Calculations on vacancy-compensated Y-doped Pca2₁ ZrO$_2$, Y on 12.5% of cation sites and vacancies on 3.12% of O sites ((001) film with ε$_{xx}$ = ε$_{yy}$ = 0% in the film plane, one quasirandom Zr$_{28}$Y$_4$O$_{62}$ supercell, monodomain, index 1 for the long axis, index 3 for the polarization direction relative to fluorite) with GGA-PBEsol (remark: not checked against measurements; a more distorted form of the stress-free polar phase is lower) yield an e33 piezoelectric coefficient of -0.97 C m⁻², an e31 piezoelectric coefficient of -0.25 C m⁻², an e32 piezoelectric coefficient of -1.13 C m⁻², an e15 piezoelectric coefficient of 0.02 C m⁻² and an e24 piezoelectric coefficient of 0.81 C m⁻².
With GGA-PBEsol, we obtain for wurtzite GaN with Sr on 8.33% of the cation sites and Sn on 8.33% of the cation sites (stress-free, one quasi-random Ga40Sr4Sn4N48 cell, single domain) (remark: not checked against measurements) an e33 piezoelectric coefficient of 0.76 C m⁻², an e31 piezoelectric coefficient of -0.41 C m⁻², an e15 piezoelectric coefficient of -0.34 C m⁻² and an e31,f of -0.65 C m⁻².
Calculations on wurtzite-structure GaN containing 16.7 at.% magnesium and 16.7 at.% hafnium relative to total cations ((0001) layer biaxially strained by 0%, one quasi-random Ga$_{32}$Mg$_8$Hf$_8$N$_{48}$ structure, one polar domain) with r²SCAN (remark: not checked against measurements) yield an e33 piezoelectric coefficient of 1.55 C m⁻², an e31 piezoelectric coefficient of -0.48 C m⁻², an e15 piezoelectric coefficient of -0.25 C m⁻² and an e31,f of -1.14 C m⁻².
With GGA-PBEsol, we obtain for vacancy-compensated Ag-doped Pca2₁ HfO$_2$, Ag on 6.25% of cation sites and vacancies on 4.69% of O sites (no applied stress, random alloy modelled by one Hf$_{30}$Ag$_2$O$_{61}$ SQS, single-domain, axis convention: 1 the longest axis, 3 parallel to P on the fluorite-referenced branch) (remark: not checked against measurements) an e33 piezoelectric coefficient of -0.76 C m⁻², an e31 piezoelectric coefficient of -0.23 C m⁻², an e32 piezoelectric coefficient of -1.22 C m⁻², an e15 piezoelectric coefficient of 0.21 C m⁻² and an e24 piezoelectric coefficient of 0.80 C m⁻².